Q: What does HSE06 give for the (11-20) surface plane of MgCa4Te5 in R-3m, #166 (4.4 Å slab)?
A: The calculated smallest direct gap is 2.862 eV.

Q: What does PBEsol give for In4AgCuAs2Te4 in C222, #21 (remark: doubtful: it relaxed to a cell whose proportions differ from the given one's by over 8%)?
A: The transverse speed of sound in a polycrystal is 1.810 km/s and the elastic Debye temperature is 193.9 K.

Task: estimate the r2SCAN-L result for SnAu4SiSb2 in Imma, #74 (remark: doubtful: it includes the strain energy of another functional's geometry).
Answer: formation energy 0.09 eV/atom

Task: estimate the HSE06+D3 result for a sheet of RhTeBr in P21/m (4 layers).
Answer: calculated smallest direct gap 1.557 eV

Task: estimate the r²SCAN result for a film, in (001) orientation, of AuPtCa4 (thickness ≈ 11 Å, indices referred to the ordered cell, Cd substituted for the outermost Ca).
Answer: work function 3.00 eV

Task: estimate the MACE-MPA-0 (machine-learned potential) result for the neutral point defect Ge_Fe (next to 1 Co, 9 Fe and 4 Ge) in CoFe4Ge2 in R-3m, #166 (28-atom simulation cell, with respect to the elemental phases).
Answer: formation energy 0.72 eV

Q: What does r²SCAN give for a neutral Hf interstitial in SrHf2N3 in Immm (30-atom cell)?
A: The largest shift of a host atom is 0.477 Å.

Task: estimate the PBEsol result for the (100) surface plane of In2PtRhBa in P4/nmm, #129 (7.0 Å slab).
Answer: density of states within about 0.2 eV of the Fermi level 0.517 states/eV per atom

Task: estimate the PBEsol result for the point defect Mg_Ti in CoTiSi in P-62m, #189 (11.1% Mg-doped).
Answer: reflectance at 589 nm 55.13 %, refractive index at 589 nm 3.386, extinction coefficient at 589 nm 3.308, refractive index at 193 nm 1.861 and extinction coefficient at 193 nm 2.038

Task: estimate the PBEsol result for GaAlGe4Sb2 in I-4, #82.
Answer: shear modulus (Hill average) 33.04 GPa, Young's modulus (Hill average) 82.83 GPa, highest zone-centre vibration of the computed cell 352.2 cm⁻¹, energy of mixing from GaGe2Sb and AlGe2Sb in the I-42d structure 1.004 meV/atom, Poisson's ratio (Hill average) 0.254 and Vickers hardness (empirical estimate) 4.989 GPa

Task: estimate the BEEF-vdW result for the point defect Ta_Y (next to 2 Cu, 3 S and 1 Se) in CuY4SeS2 in P2/m, #10 (1 of 16 replaced).
Answer: density of states within about 0.4 eV of the Fermi level 0.514 states/eV per atom

Task: estimate the HSE06 result for a film, in (100) orientation, of Ag3Au2 (slab thickness of about 10 Å).
Answer: calculated band gap 0.00 eV

Q: What does SG4 give for the neutral point defect Si_Ag (site 2 of 4) in Al8Ag4CaSi in P4mm, #99 (periodic cell with 28 atoms)?
A: The density of states within about 0.4 eV of the Fermi level is 0.298 states/eV per atom.

Task: estimate the r2SCAN+SOC result for the point defect Ba_Sr in In3Pd4CaSr2 in C222, #21 (1 of 6 replaced).
Answer: density of states within about 0.4 eV of the Fermi level 0.530 states/eV per atom

Task: estimate the r2SCAN+D3(BJ) result for a sheet of CdAt2 in R-3m (2 layers) (remark: doubtful).
Answer: mean electron effective mass 0.18 m_e

Q: What does PBEsol give for the (010) surface plane of CdPb3SeTe3 in Amm2, #38 (22.0 Å slab) (remark: doubtful: the cell's symmetry or starting geometry may have kept it from a lower structure)?
A: The electron affinity is 4.45 eV.

Q: What does HSE06 give for the (010) surface of In3Ga2P2As3 in Cm (8.2 Å film)?
A: The surface energy is 0.59 J/m2.

Task: estimate the WC result for Hf5Sc3P8 in R-3m, #166.
Answer: density of states within about 0.4 eV of the Fermi level 0.355 states/eV per atom

Task: estimate the r2SCAN+D3(BJ)-ATM result for the (11-20) surface of ScInN2 in P3m1 (3.6 Å film).
Answer: electron affinity 2.94 eV

Q: What does r²SCAN give for the neutral point defect Vac_Ge in GaZn2LaGe in P4/nmm, #129 (periodic cell with 40 atoms)?
A: The mean outward shift of the defect site's first shell of neighbours is -0.289 Å and the largest shift of a host atom is 0.299 Å.

Q: What does HSE06+D3(BJ) give for a neutral Se vacancy (site 2 of 5) in Hf4TaSe10 in P-3m1 (45-atom cell)?
A: The density of states within about 0.4 eV of the Fermi level is 0.282 states/eV per atom.

Q: What does r2SCAN+SOC give for Pt7Ti in C2/m, #12?
A: The density of states within about 0.4 eV of the Fermi level is 0.788 states/eV per atom.

Q: What does r2SCAN+rVV10 give for FeCo2PdNi4 in P-4m2?
A: The density of states within about 0.4 eV of the Fermi level is 0.777 states/eV per atom, the spin polarisation near the Fermi level is -64.77 % and the largest spin moment on one atom is 3.050 μB.

Task: estimate the r2SCAN+rVV10 result for the point defect Ge_Al in AlV3 in Pm-3n, #223 (12.5% Ge-doped).
Answer: density of states within about 0.4 eV of the Fermi level 1.387 states/eV per atom